{"compound": "Al5Pd3Sr2", "space_group": "Ibam, orthorhombic", "method": "DFT (r2SCAN)", "resistivity times mean free path along worst axis [×10⁻¹⁶ Ω m²]": 28.8}
{"compound": "LaCoZn2", "space_group": "Cmcm", "method": "DFT (r2SCAN)", "resistivity times mean free path along worst axis [×10⁻¹⁶ Ω m²]": 37.6}
{"compound": "Pt8SiB2", "space_group": "C2/m", "method": "DFT (r2SCAN)", "resistivity times mean free path along worst axis [×10⁻¹⁶ Ω m²]": 18.1}
{"compound": "Pt2Ba5", "space_group": "C2/c, monoclinic", "method": "DFT (r2SCAN)", "resistivity times mean free path along worst axis [×10⁻¹⁶ Ω m²]": 68.1}